DFT results

crystal & case & theory & remark & result \\
\hline
amorphous In-Ga-Zn-O (In:Ga:Zn = 3:1:2) & Zn atom (neighbours O at 1.91, 1.94, 2.00 and 2.04 Å; nearest metal In at 3.05 Å; 4.03 Å from the defect) at interstitial H (charge 0; as H on metal; nearest metals Zn at 1.9 Å, In at 2.1 Å, In at 2.4 Å, Zn at 2.8 Å and In at 3.3 Å) & LAK on r2SCAN geometries & a learned potential made the glass; the structure isn't a minimum in HSE06; this form is never the stable one in HSE06 & s-orbital spin population in the atom's PAW sphere -0.001 electrons; spin-up minus spin-down p occupancy of the atom's PAW sphere 0.003 electrons; n$_d$↑ − n$_d$↓ in the atom's PAW sphere 0.013 electrons \\
Ga$_2$O$_3$ in the amorphous state & Ga atom (neighbours O at 1.85, 1.87 and 1.91 Å; nearest metal Ga at 2.93 Å; 1.68 Å from the defect) with the most spin in its sphere at an O vacancy (charge +1; the missing O was bonded to 3 Ga; nearest metals Ga at 1.7 Å, Ga at 2.1 Å, Ga at 2.4 Å, Ga at 2.6 Å and Ga at 3.3 Å) & LAK on r2SCAN geometries & a learned potential made the glass; this form is never the stable one in HSE06 & s-orbital spin population in the atom's PAW sphere 0.152 electrons; spin-up minus spin-down p occupancy of the atom's PAW sphere 0.126 electrons; n$_d$↑ − n$_d$↓ in the atom's PAW sphere 0.002 electrons \\
amorphous In-Ga-Zn oxide (In:Ga:Zn = 1:2:1) & Ga atom (neighbours O at 1.82, 1.85, 1.86 and 1.86 Å; nearest metal Zn at 2.81 Å; 2.31 Å from the defect) at interstitial H (charge 0; as H on metal; nearest metals Zn at 1.7 Å, Ga at 2.3 Å, Ga at 2.6 Å, Ga at 2.9 Å and Ga at 3.0 Å) & HSE06 on r2SCAN geometries & a learned potential made the glass; this form is never the stable one in HSE06 & s-orbital spin population in the atom's PAW sphere -0.004 electrons; spin-up minus spin-down p occupancy of the atom's PAW sphere -0.006 electrons; n$_d$↑ − n$_d$↓ in the atom's PAW sphere 0.002 electrons \\
amorphous Ga-Zn-O with Ga:Zn = 2:1 & Ga atom (neighbours O at 1.85, 1.88, 1.89 and 1.96 Å; H at 1.88 and 2.13 Å; nearest metal Ga at 2.98 Å; 1.88 Å from the defect) at an O vacancy holding two H (charge +1; as two H on metals; the missing O was bonded to 2 Ga and 1 Zn; nearest metals Zn at 1.8 Å, Ga at 1.9 Å, Ga at 2.2 Å, Ga at 3.0 Å and Ga at 3.3 Å) & HSE06 on r2SCAN geometries & a learned potential made the glass; the structure isn't a minimum in HSE06; this form is never the stable one in HSE06 & s-orbital spin population in the atom's PAW sphere -0.003 electrons; spin-up minus spin-down p occupancy of the atom's PAW sphere 0.002 electrons; n$_d$↑ − n$_d$↓ in the atom's PAW sphere 0.013 electrons \\
amorphous In-Ga-O with In:Ga = 1:1 & O atom (neighbours Ga at 1.89 Å (which has 3 O), Ga at 1.93 Å (5 O), Ga at 1.94 Å (4 O); 3.05 Å from the defect) at an O vacancy (charge +1; the missing O was bonded to 3 Ga; nearest metals Ga at 1.8 Å, Ga at 2.5 Å, Ga at 2.7 Å, In at 3.0 Å and Ga at 3.3 Å) & LAK on r2SCAN geometries & a learned potential made the glass; it may ionize in a larger cell; this form is never the stable one in HSE06 & s-orbital spin population in the atom's PAW sphere 0.008 electrons; spin-up minus spin-down p occupancy of the atom's PAW sphere 0.038 electrons \\
melt-quenched amorphous InGaZnO$_4$ (quench rate 270 K/ps) & O atom (neighbours Ga at 1.90 Å (which has 3 O), Zn at 1.97 Å (5 O), Ga at 2.02 Å (4 O), In at 2.19 Å (6 O); 3.03 Å from the defect) at an O vacancy (charge +1; the missing O was bonded to 2 In and 1 Ga; nearest metals Ga at 1.8 Å, In at 2.0 Å, In at 2.5 Å, Ga at 3.5 Å and In at 3.5 Å) & HSE06 on r2SCAN geometries & a learned potential made the glass; this form is never the stable one in HSE06 & s-orbital spin population in the atom's PAW sphere 0.006 electrons; spin-up minus spin-down p occupancy of the atom's PAW sphere 0.041 electrons \\
amorphous In-Ga-Zn oxide (In:Ga:Zn = 1:4:1) & Ga atom (neighbours O at 1.86, 1.86, 1.86 and 2.02 Å; nearest metal Zn at 2.75 Å; 1.96 Å from the defect) at an O vacancy (charge +1; the missing O was bonded to 3 Ga and 1 Zn; nearest metals Ga at 1.7 Å, Ga at 2.0 Å, Ga at 2.4 Å, Zn at 2.6 Å and Ga at 3.6 Å) & HSE06 on r2SCAN geometries & a learned potential made the glass; this form is never the stable one in HSE06 & s-orbital spin population in the atom's PAW sphere 0.016 electrons; spin-up minus spin-down p occupancy of the atom's PAW sphere 0.025 electrons; n$_d$↑ − n$_d$↓ in the atom's PAW sphere 0.011 electrons \\
amorphous In-Zn-O with In:Zn = 1:2 & In atom (neighbours O at 2.10, 2.17, 2.21, 2.23, 2.28 and 2.31 Å; H at 2.30 Å; nearest metal Zn at 3.03 Å; 2.3 Å from the defect) at interstitial H (charge 0; as H on metal; nearest metals Zn at 1.7 Å, Zn at 1.8 Å, In at 2.3 Å, In at 2.7 Å and Zn at 3.5 Å) & DFT-r2SCAN & a learned potential made the glass; this form is never the stable one in HSE06 & s-orbital spin population in the atom's PAW sphere -0.003 electrons; spin-up minus spin-down p occupancy of the atom's PAW sphere -0.002 electrons; n$_d$↑ − n$_d$↓ in the atom's PAW sphere 0.002 electrons \\
amorphous Ga-Zn-O with Ga:Zn = 5:1 & O atom (neighbours Ga at 1.89 Å (which has 5 O), Ga at 1.91 Å (3 O), Ga at 2.02 Å (5 O), Zn at 2.39 Å (5 O); 2.32 Å from the defect) at an O vacancy (charge +1; the missing O was bonded to 3 Ga; nearest metals Ga at 1.6 Å, Ga at 2.7 Å, Ga at 2.8 Å, Ga at 3.1 Å and Ga at 3.4 Å) & HSE06 on r2SCAN geometries & a learned potential made the glass; this form is never the stable one in HSE06 & s-orbital spin population in the atom's PAW sphere 0.008 electrons; spin-up minus spin-down p occupancy of the atom's PAW sphere 0.048 electrons \\
amorphous In-Ga-Zn-O (In:Ga:Zn = 2:1:1) & In atom (neighbours O at 2.01, 2.07, 2.12, 2.25 and 2.29 Å; nearest metal Zn at 3.10 Å; 1.98 Å from the defect) at an O vacancy (charge +1; the missing O was bonded to 3 In and 1 Ga; nearest metals In at 1.9 Å, In at 2.0 Å, Ga at 2.4 Å, In at 2.8 Å and Zn at 3.3 Å) & DFT-r2SCAN & a learned potential made the glass; it may ionize in a larger cell; this form is never the stable one in HSE06 & s-orbital spin population in the atom's PAW sphere 0.009 electrons; spin-up minus spin-down p occupancy of the atom's PAW sphere 0.012 electrons; n$_d$↑ − n$_d$↓ in the atom's PAW sphere 0.007 electrons \\
amorphous In-Ga-Zn-O (In:Ga:Zn = 2:3:1) & O atom (neighbours Ga at 1.85 Å (which has 4 O), Zn at 1.92 Å (4 O), In at 2.08 Å (4 O); 3.16 Å from the defect) at an O vacancy holding one H (charge 0; as H on metal; the missing O was bonded to 1 In and 2 Ga; nearest metals Ga at 1.9 Å, In at 1.9 Å, Ga at 2.1 Å, Ga at 3.1 Å and Ga at 3.6 Å) & HSE06 on r2SCAN geometries & a learned potential made the glass; this form is never the stable one in HSE06 & s-orbital spin population in the atom's PAW sphere 0.007 electrons; spin-up minus spin-down p occupancy of the atom's PAW sphere 0.042 electrons \\
amorphous In-Ga-Zn-O (In:Ga:Zn = 1:3:2) & Zn atom (neighbours O at 1.89, 1.97 and 2.01 Å; nearest metal In at 2.77 Å; 4.78 Å from the defect) with the most spin in its sphere at an O vacancy holding one H (charge 0; as H on metal; the missing O was bonded to 1 In, 1 Ga and 2 Zn; nearest metals Ga at 1.6 Å, Zn at 1.9 Å, In at 2.6 Å, Zn at 2.6 Å and Zn at 3.6 Å) & HSE06 on r2SCAN geometries & a learned potential made the glass; it may ionize in a larger cell; this form is never the stable one in HSE06 & s-orbital spin population in the atom's PAW sphere 0.085 electrons; spin-up minus spin-down p occupancy of the atom's PAW sphere 0.063 electrons; n$_d$↑ − n$_d$↓ in the atom's PAW sphere 0.003 electrons \\
amorphous Ga-Zn oxide (Ga:Zn = 1:1) & H atom (neighbours Ga at 1.60 Å (which has 3 O), Ga at 1.97 Å (4 O); nearest O at 2.30 and 2.52 Å) at an O vacancy holding one H (charge 0; as H on metal; the missing O was bonded to 3 Ga; nearest metals Ga at 1.8 Å, Ga at 1.9 Å, Ga at 2.3 Å, Zn at 3.1 Å and Zn at 3.2 Å) & DFT-r2SCAN & a learned potential made the glass; this form is never the stable one in HSE06 & s-orbital spin population in the atom's PAW sphere 0.002 electrons \\
amorphous Ga-Zn-O with Ga:Zn = 1:5 & H atom (neighbours Zn at 1.68 Å (which has 3 O), Zn at 1.75 Å (3 O); nearest O at 2.90 and 2.93 Å) at an O vacancy holding one H (charge 0; as H on metal; the missing O was bonded to 1 Ga and 2 Zn; nearest metals Zn at 1.8 Å, Zn at 2.1 Å, Zn at 2.7 Å, Zn at 2.8 Å and Ga at 2.8 Å) & DFT-r2SCAN & a learned potential made the glass; the structure isn't a minimum in HSE06; this form is never the stable one in HSE06 & s-orbital spin population in the atom's PAW sphere 0.002 electrons \\
amorphous In-Zn oxide (In:Zn = 1:5) & In atom (neighbours O at 2.09, 2.10, 2.14, 2.20 and 2.57 Å; nearest metal Zn at 2.95 Å; 2.24 Å from the defect) at an O vacancy (charge +1; the missing O was bonded to 3 In; nearest metals In at 2.0 Å, In at 2.0 Å, In at 2.2 Å, Zn at 3.2 Å and Zn at 3.2 Å) & LAK on r2SCAN geometries & a learned potential made the glass; it may ionize in a larger cell; this form is never the stable one in HSE06 & s-orbital spin population in the atom's PAW sphere 0.013 electrons; spin-up minus spin-down p occupancy of the atom's PAW sphere 0.022 electrons; n$_d$↑ − n$_d$↓ in the atom's PAW sphere 0.009 electrons \\
amorphous In-Ga-Zn-O (In:Ga:Zn = 2:2:1) & In atom (neighbours O at 2.10, 2.14, 2.15, 2.20, 2.20 and 2.62 Å; nearest metal Zn at 3.20 Å; 4.19 Å from the defect) at interstitial H (charge 0; as H on metal; nearest metals In at 2.3 Å, Ga at 2.3 Å, In at 2.4 Å, Ga at 2.4 Å and Ga at 2.9 Å) & LAK on r2SCAN geometries & a learned potential made the glass; this form is never the stable one in HSE06 & s-orbital spin population in the atom's PAW sphere 0.002 electrons; spin-up minus spin-down p occupancy of the atom's PAW sphere 0.005 electrons; n$_d$↑ − n$_d$↓ in the atom's PAW sphere 0.003 electrons \\